Calculated properties

Si(100)-2×1 saturated with one NH2 and one H per dimer (NH2 groups aligned on one side of the row), gain peak (mostly the symmetric N-H stretch of NH2 bonded to Si) in the infrared difference spectrum (after less before, reacting groups only, field normal to the surface, 20 cm-1 line width) of the step N-H* + MoO2Cl2 → N-MoO2Cl* + HCl, lateral cell size 1.2 nm² by r2SCAN+rVV10 (remark: the product may have lower forms) -> harmonic normal-mode frequency 3455 1/cm
pair of neutral Mg and Tl atoms in vacuum, lowest electronic state found, relative to the separated-atom limit by scalar-relativistic PBE0 (remark: not checked against measurements) -> interaction energy at a separation of 0.25 Å 9194.3 eV, interaction energy at a separation of 0.3 Å 5907.1 eV, interaction energy at a separation of 0.35 Å 3990.0 eV, interaction energy at a separation of 0.4 Å 2794.6 eV, interaction energy at a separation of 0.45 Å 2002.0 eV, interaction energy at a separation of 0.5 Å 1457.3 eV
O out-diffusion at the Cu(111) surface, 2.0 O/nm², most stable site at 2.15–4.3 Å depth → most stable site at depth ≤ 2.15 Å by rev-vdW-DF2 -> overall activation energy (no ZPE) 0.86 eV, ZPE(TS) − ZPE(IS) 0 eV, attempt frequency ν0 (T = 300 °C) 4.6e+12 s⁻¹
HfF4 (amorphous), reaction Hf(hfac)3* + F* → Hf vacancy + HfF(hfac)3(g) at a top Hf atom (originally bonded to 6 F), lateral cell area of 1.39 nm² by r2SCAN+rVV10 (remark: not checked against measurements; a state may be metastable; crowded by its periodic images; includes a rearrangement of the surface; one site of one small amorphous model) -> energy change on desorption of the etch product 2.62 eV
monoclinic ZrO2, space group P21/c, doped with cadmium (6.25% of cation sites) and containing 3.12% compensating oxygen vacancies, cell and ions relaxed to zero stress, single Zr30Cd2O62 SQS cell by r2SCAN+rVV10 -> lattice angle β 98.7 degrees, unit-cell volume per cation site 35.34 Å^3
H2O adsorbed on CO-precovered Ru(0001) with 9.8 CO per nm², simulation cell of 1.02 nm² in the surface plane by rev-vdW-DF2 -> q_Bader(ads) 0.10 e, adsorption-induced work function shift Δφ -0.30 eV, highest harmonic vibrational frequency of the adsorbate 3448 1/cm
cation-deficient wurtzite Al0.75Sc0.25N with 2.08% of cation sites vacant to compensate O on 6.25% of anion sites, (0001) thin film under -3% biaxial strain, one quasirandom Al35Sc12N45O3 supercell by PBEsol (remark: the same calculation in HSE06 missed its lab check) -> computed energy band gap (counting any defect levels) 3.29 eV
IrO(chd) adsorbed on Ir(111), chd: 1,3-cyclohexadiene by rev-vdW-DF2 (remark: this method missed its lab check) -> formation energy relative to Ir(s), CH4(g), H2O(g) and H2(g) 5.96 eV
Ta(110) with 4.9 Cl per nm² on its terrace, etch step *TaCl3 + *Cl → TaCl4(g) (the Ta is an adatom, and takes Cl from the terrace), 1.23 nm² cell by rev-vdW-DF2//r2SCAN+rVV10 (remark: not checked against measurements; a higher saddle may lie on the way) -> activation energy barrier 0.42 eV
W in Im-3m, one hydrogen atom captured by a single vacancy, H at a site neighboring 5 W by r²SCAN -> binding energy Eb between the vacancy and the H interstitial (zero-point vibrations omitted, positive if binding is favourable) 1.28 eV
3-hexyne adsorbed on dried amorphous SiO2, with strained, exposed Si and 1.4 free OH per nm², molecular adsorbate, areal density 0.69 nm⁻² by r2SCAN+rVV10 (remark: one small patch, and a learned potential made the glass; the surface is metastable, as it has a lower form; at best metastable, as a reacted form is lower in r2SCAN+rVV10) -> shortest bond from adsorbate C to surface Si 2.41 Å, largest adsorption-induced change in C-C bond length 0.012 Å
underdense amorphous InGaZnO4 of density 5.53 g/cm³, In atom (with a share of the trapped electrons; neighbours O at 2.18, 2.23, 2.28 and 2.38 Å; nearest metal Zn at 2.57 Å; 1.72 Å from the defect) at an O vacancy holding one H (charge -1; as H on metal; the missing O was bonded to 3 In and 1 Zn; nearest metals In at 1.7 Å, Zn at 2.0 Å, In at 2.5 Å, In at 2.7 Å and In at 2.8 Å) by r²SCAN (remark: not checked against measurements; a learned potential made the glass; it may ionize in a larger cell; metals trap two of the electrons, and in HSE06 such forms are almost never as stable as charge +1; without the cell's charged background, about 0.2 eV higher per unit of positive charge; with the core hole its sign may differ) -> ΔEB(In 1s, initial state) with respect to the pristine-film In average -0.10 eV, ΔEB(In 1s, initial state) with respect to the same site in the defect-free cell -0.23 eV